Computed values

With ωB97X-D3(BJ), we obtain for the transition state of the gas-phase ligand exchange W((CH3)3CN)2(N(CH3)2)2 + BH3 → WH((CH3)3CN)2(N(CH3)2) + BH2N(CH3)2 (singlet path, step 2 of 2) a scissile W–N bond distance of 2.99 angstrom, a Mayer bond order of the reaction's scissile W–N bond of 0.05, a scissile B–H bond distance of 1.94 angstrom, a Mayer bond order of the reaction's scissile B–H bond of 0.14, a distance between the W and H atoms that become bonded in the reaction of 1.75 angstrom and a Mayer bond index of the W-H bond that the reaction creates of 0.86.